Simulation summary

Task: estimate the DFT (r2SCAN) result for F6HgKLiRb in P4/nmm, No. 129.
Answer: electronic DOS in a window of about ±0.4 eV centered on the Fermi energy 0.454 states/eV per atom and energy difference ΔE with respect to the F-43m ordered configuration -1.524 meV per atom

Task: estimate the r²SCAN+rVV10 result for Nb3O8Pd in Cm, No. 8 (on the lattice of Nb3NiO8).
Answer: electronic DOS in a window of about ±0.4 eV centered on the Fermi energy 0.284 states/eV per atom

Task: estimate the hybrid DFT (HSE06) result for Ag6InNi3Sb in Cm, No. 8 (+1% uniaxial strain along [010]).
Answer: electronic DOS in a window of about ±0.4 eV centered on the Fermi energy 0.321 states/eV per atom

Task: estimate the hybrid DFT (HSE06) result for Ga2Y3Zn in I4/mmm, No. 139 (+3% biaxial strain in the (001) plane).
Answer: electronic DOS in a window of about ±0.4 eV centered on the Fermi energy 0.423 states/eV per atom

Q: What does DFT (r2SCAN) give for C2GeSc3 in P63/mmc, No. 194?
A: The electronic DOS in a window of about ±0.4 eV centered on the Fermi energy is 0.571 states/eV per atom.

Q: What does hybrid DFT (HSE06) give for BaNb5O8 in P4/m (+1.5% biaxial strain in the (001) plane, other dimensions held)?
A: The electronic DOS in a window of about ±0.4 eV centered on the Fermi energy is 0.132 states/eV per atom, the energy difference ΔE with respect to the unstrained lattice is 7.554 meV per atom and the mean in-plane stress σ_∥ (positive = tensile) is 5.955 GPa.

Q: What does rev-vdW-DF2 give for MoTe8TiW2 in P3m1, No. 156?
A: The electronic DOS in a window of about ±0.4 eV centered on the Fermi energy is 0.329 states/eV per atom.

Q: What does rev-vdW-DF2 give for Mn2S6Ta in C2/m, No. 12 (spins ferromagnetic)?
A: The electronic DOS in a window of about ±0.4 eV centered on the Fermi energy is 0.422 states/eV per atom, the spin polarisation near the Fermi level is -56.57 % and the maximum spin magnetic moment on a single atom is 2.507 Bohr magnetons.

Task: estimate the vdW-DF3-opt2 result for ZrTiSi4 in P-1 (+1.5% shear strain between [100] and [010]).
Answer: electronic DOS in a window of about ±0.4 eV centered on the Fermi energy 0.307 states/eV per atom

Task: estimate the DFT (r2SCAN) result for BiLa2Te in Cmme, No. 67 (-0.75% biaxial strain in the (001) plane).
Answer: electronic DOS in a window of about ±0.4 eV centered on the Fermi energy 0.514 states/eV per atom, energy difference ΔE with respect to the unstrained lattice 1.238 meV per atom and mean in-plane stress σ_∥ (positive = tensile) -0.751 GPa

Q: What does DFT (r2SCAN) give for CaCu3O6Sn2 in P4mm, No. 99?
A: The electronic DOS in a window of about ±0.4 eV centered on the Fermi energy is 0.359 states/eV per atom.

Q: What does r²SCAN+rVV10 give for Hf3S4Te4V in P3m1, No. 156 (remark: doubtful: the cell's symmetry or starting geometry may have kept it from a lower structure)?
A: The electronic DOS in a window of about ±0.4 eV centered on the Fermi energy is 0.323 states/eV per atom, the spin polarisation near the Fermi level is 38.80 % and the maximum spin magnetic moment on a single atom is 1.633 Bohr magnetons.

Task: estimate the DFT (r2SCAN) result for mu-Co7Nb6 in R-3m, No. 166 (at 20 GPa).
Answer: electronic DOS in a window of about ±0.4 eV centered on the Fermi energy 1.016 states/eV per atom, spin polarisation near the Fermi level -12.49 % and maximum spin magnetic moment on a single atom 1.600 Bohr magnetons

Q: What does DFT (PBEsol) give for In5BP6 in C2/m (at 5 GPa)?
A: The electronic DOS in a window of about ±0.4 eV centered on the Fermi energy is 0.336 states/eV per atom.

Task: estimate the DFT (LDA) result for Fe4GaZn in C2/m, No. 12 (spins 120° spiral).
Answer: electronic DOS in a window of about ±0.4 eV centered on the Fermi energy 1.095 states/eV per atom, maximum spin magnetic moment on a single atom 1.792 Bohr magnetons and total energy with respect to the ferromagnetically initialised state 122.4 meV per Fe atom

Q: What does DFT (r2SCAN) give for Al8Mo3Ti in Pm, No. 6?
A: The electronic DOS in a window of about ±0.4 eV centered on the Fermi energy is 0.508 states/eV per atom.